First-principles data

compound & case & theory & remark & transition level below conduction band (+2/0) [eV] & transition level above valence band (+2/0) [eV] \\
\hline
self-trapped holes (a peroxide at charge +2) in amorphous In-Ga-Zn oxide (In:Ga:Zn = 2:3:1) & on atoms within a few Å of an O site at the top of the valence band, originally bonded to Ga at 1.86 Å, Zn at 1.88 Å, In at 2.06 Å & hybrid DFT (HSE06) & a learned potential made the glass; not checked against measurements, and a related check on crystals missed; one site in one model & 1.70 & 0.91 \\